DFT results

When SnZn3Se3Te [R3m] is calculated with DFT (r2SCAN), the formation energy per atom is -0.57 eV per atom.
When monoclinic Au8Ag3 [C2/m] is calculated with PET-OMat-S (machine-learned potential), the formation energy per atom is -0.06 eV per atom.
When tetragonal Nb3Fe2Au [P4/mmm] is calculated with MS-PBEl (remark: doubtful: it includes the strain energy of another functional's geometry), the formation energy per atom is -0.08 eV per atom.
We ran rSCAN on cubic perovskite SrNbO3 [Pm-3m] and found that its formation energy per atom is -3.15 eV per atom.
When AlAgF6 [R-3] is calculated with DFT (PBEsol) (remark: doubtful: a missing or small moment may come from starting with too little spin, or none), the formation energy per atom is -2.13 eV per atom.
We ran hybrid DFT (HSE06) on Mo3B2 [P4/mbm] (remark: doubtful: it includes the strain energy of another functional's geometry) and found that its formation energy per atom is -0.41 eV per atom.
We ran MACE-MPA-0 (machine-learned potential) on orthorhombic ordered Sc0.2In0.6Al0.2N [Imm2] and found that its formation energy per atom is -0.55 eV per atom.
We ran hybrid DFT (HSE06) on orthorhombic ZrNiSi2 [Pmn21] and found that its formation energy per atom is -0.69 eV per atom.
We ran MS1 on Cs2BaCdAs2 [C2] (remark: doubtful: it includes the strain energy of another functional's geometry) and found that its formation energy per atom is -0.63 eV per atom.
We ran PET-OMAD-S (machine-learned potential) on rhombohedral B6Sb [R-3m] and found that its formation energy per atom is 0.01 eV per atom.
We ran DFT (PBEsol) on orthorhombic Co5Ga3 [Cmmm] and found that its formation energy per atom is -0.21 eV per atom.
When monoclinic C2H8CdI2N4S2 [P21/c] is calculated with r2SCAN+rVV10 (remark: doubtful: it includes the strain energy of another functional's geometry), the formation energy per atom is -0.41 eV per atom.
When V2CoNiSi2 [P-4m2] is calculated with revTPSS (remark: doubtful: it includes the strain energy of another functional's geometry), the formation energy per atom is -0.43 eV per atom.
When tetragonal MnPt7 [I4/mmm] is calculated with DFT (r2SCAN) (remark: doubtful: it includes the strain energy of another functional's geometry), the formation energy per atom is -0.26 eV per atom.
We ran DFT (r2SCAN) on monoclinic Sr2Mo2CP2 [C2/m] and found that its formation energy per atom is -0.70 eV per atom.
When FeCo2Ni [I-4m2] is calculated with hybrid DFT (HSE06) (remark: doubtful: it includes the strain energy of another functional's geometry), the formation energy per atom is -0.10 eV per atom.
We ran PBEsol+D3(BJ) on monoclinic Bi2Se3O10 [C2/c] (remark: doubtful: it includes the strain energy of another functional's geometry) and found that its formation energy per atom is -0.85 eV per atom.
When orthorhombic ordered MgTe0.2Se0.8 [Immm] is calculated with vdW-DF-cx, the formation energy per atom is -1.27 eV per atom.
We ran DFT (r2SCAN) on cubic Sr2MoCdO6 [Fm-3m] and found that its formation energy per atom is -2.45 eV per atom.
We ran SevenNet-0 (machine-learned potential) on orthorhombic LaCu2BiO2Se2 [Cmm2] and found that its formation energy per atom is -1.35 eV per atom.
We ran PET-OMat-S (machine-learned potential) on Ba2Pt4In3Ga [P-4m2] and found that its formation energy per atom is -0.67 eV per atom.
When V2Ni7 [C2/m] is calculated with DFT (r2SCAN), the formation energy per atom is -0.06 eV per atom.
When orthorhombic W6CoPtNi4 [Amm2] is calculated with DFT (r2SCAN), the formation energy per atom is 0.07 eV per atom.
When cubic LiAu2 [Fd-3m] is calculated with DFT (LDA), the formation energy per atom is -0.30 eV per atom.